When the W3Ta2Si10(1 1 2) surface in I4/mmm is calculated with r²SCAN+rVV10, the surface energy is 2.79 J/m2.

When the Sn4AlInK2(1 1 2) surface in Cc is calculated with r²SCAN+rVV10 (remark: may be polar), the surface energy is 0.62 J/m2.

We ran r²SCAN+rVV10 on the ZnSbAsO4(2 1 0) surface in Pbam and found that its surface energy is 0.59 J/m2.

When the Zr13Mg4O30(1 1 3) surface in P1 is calculated with r²SCAN, the surface energy is 1.15 J/m2.

When the PdRb5O2Te(1 0 1) surface in P4/mmm is calculated with r²SCAN+rVV10 (remark: may be polar), the surface energy is 0.33 J/m2.

When the Be6Cu7(1 1 0) surface in I4/mmm is calculated with r²SCAN, the surface energy is 1.94 J/m2.

When the ZrLa2S5(2 1 1) surface in Pnma is calculated with r²SCAN+rVV10, the surface energy is 0.93 J/m2.

When the LuS2(1 0 1) surface in P21/c is calculated with r²SCAN+rVV10, the surface energy is 0.89 J/m2.

When the Bi2Pb3Te6(11-20) surface in P3112 is calculated with r²SCAN+rVV10, the surface energy is 0.41 J/m2.

We ran r²SCAN on the (112) surface of AgAu2Ge2Si3P6 in I-42m (remark: may be polar) and found that its surface energy is 0.98 J/m2.

We ran r²SCAN on the Bi2AgPdTiNa(1 0 1) surface in I212121 and found that its surface energy is 0.62 J/m2.

We ran r²SCAN on the Al7Hf6(10-11) surface in R-3m and found that its surface energy is 1.94 J/m2.

When the (2-1-11) surface of bismuth pyrotitanate (Bi2Ti2O7) in P31 is calculated with r²SCAN, the surface energy is 0.83 J/m2.

When the (21-31) surface of ScAl3Se6 in P-31c is calculated with r²SCAN, the surface energy is 0.34 J/m2.

We ran r²SCAN+rVV10 on the Sn(C2H6)(HF)2F2·2H2O(0 0 1) surface in P1 and found that its surface energy is 0.16 J/m2.

When the (20-1) surface of Cs2SiTe3 in C2/m is calculated with r²SCAN+rVV10, the surface energy is 0.21 J/m2.

We ran r²SCAN on the Hg3Er(21-30) surface in P63/mmc (remark: perhaps lowered by a distortion) and found that its surface energy is 0.74 J/m2.

We ran r²SCAN on the CdHg5S6(1 3 -3) surface in Cm and found that its surface energy is 0.28 J/m2.

We ran r²SCAN on the (103) surface of Mg2AuGa8 in P4/mmm and found that its surface energy is 0.54 J/m2.

When the (11-20) surface of SrPbHg6Ti8O24 in R-3 is calculated with r²SCAN, the surface energy is 0.96 J/m2.

When the Ca2Te7O16(1 0 -1) surface in C2 is calculated with r²SCAN, the surface energy is 0.43 J/m2.

When the PdBaO3(21-30) surface in P63cm is calculated with r²SCAN, the surface energy is 0.72 J/m2.

When the AlFe4CuS8(1 0 3) surface in P-4 is calculated with r²SCAN, the surface energy is 0.59 J/m2.

We ran r²SCAN+rVV10 on the SnZn2HgCs2Te6(1 1 1) surface in C2/c (remark: perhaps lowered by a distortion) and found that its surface energy is 0.33 J/m2.